Computed values

crystal & space group & system & method & remark & result \\
\hline
hexagonal hafnium boride HfB₂ & P6/mmm, hexagonal & Na dissolved, rich limits from the elemental reference phases or the onset of spontaneous vacancy formation, neglecting secondary compound phases & PBEsol on r²SCAN geometries & the same calculation in r2SCAN missed its lab check; may not be converged with the cell's size; this route is in doubt & activation energy for Hf-vacancy-mediated diffusion at equilibrium under Hf-rich conditions, referenced to the most stable site 11.21 eV; equilibrium activation energy for diffusion by the Hf vacancy mechanism, relative to its most stable site (B-rich limit) 7.97 eV \\
cubic hafnium nitride HfN & Fm-3m, cubic & Mg dissolved, rich limits from the elemental reference phases or the onset of spontaneous vacancy formation, neglecting secondary compound phases & optB86b-vdW on r²SCAN geometries & the same calculation in r2SCAN missed its lab check & activation energy for Hf-vacancy-mediated diffusion at equilibrium under Hf-rich conditions, referenced to the most stable site 6.08 eV; equilibrium activation energy for diffusion by the Hf vacancy mechanism, relative to its most stable site (N-rich limit) 4.42 eV \\
cubic hafnium carbide HfC & Fm-3m, cubic & Ir dissolved, rich limits from the elemental reference phases or the onset of spontaneous vacancy formation, neglecting secondary compound phases & optB86b-vdW on r²SCAN geometries & the same calculation in r2SCAN missed its lab check & activation energy for Hf-vacancy-mediated diffusion at equilibrium under Hf-rich conditions, referenced to the most stable site 12.53 eV; equilibrium activation energy for diffusion by the C vacancy mechanism, relative to its most stable site (Hf-rich limit) 3.25 eV; equilibrium activation energy for diffusion by the Hf vacancy mechanism, relative to its most stable site (C-rich limit) 11.11 eV; activation energy for C-vacancy-mediated diffusion at equilibrium under C-rich conditions, referenced to the most stable site 7.50 eV \\